{"formula": "InAl3SbAs3", "sg": "P3m1", "case": "+3% biaxial strain in the (10-10) plane, other dimensions held", "xc": "HSE06", "remark": "without LO-TO splitting", "highest zone-center phonon [cm⁻¹]": 350}
{"formula": "Pt5CdAs", "sg": "No. 123", "xc": "r²SCAN", "remark": "without LO-TO splitting", "highest zone-center phonon [cm⁻¹]": 226}
{"formula": "NiHg", "sg": "No. 221", "case": "biaxial ε∥ = -0.75%, (001) plane", "xc": "vdW-DF2", "remark": "without LO-TO splitting", "highest zone-center phonon [cm⁻¹]": 130}
{"formula": "HgCaCl2", "sg": "No. 166", "case": "+1.12% [0001]/[11-20] shear strain", "xc": "PBEsol", "remark": "without LO-TO splitting", "highest zone-center phonon [cm⁻¹]": 268}
{"formula": "V2BaF6", "sg": "No. 162", "xc": "r²SCAN", "remark": "not the ground state; without LO-TO splitting", "highest zone-center phonon [cm⁻¹]": 434}
{"formula": "Ni6ZnTi", "sg": "No. 65", "case": "keeping the ZrTiNi6 lattice", "xc": "PBEsol", "remark": "without LO-TO splitting", "highest zone-center phonon [cm⁻¹]": 235}
{"formula": "CaPbF6", "sg": "Fm-3m", "case": "at 2 GPa", "xc": "r²SCAN", "remark": "without LO-TO splitting", "highest zone-center phonon [cm⁻¹]": 607}
{"formula": "SnIrCa", "sg": "No. 129", "case": "at 4.5 gigapascals", "xc": "r²SCAN", "remark": "without LO-TO splitting", "highest zone-center phonon [cm⁻¹]": 230}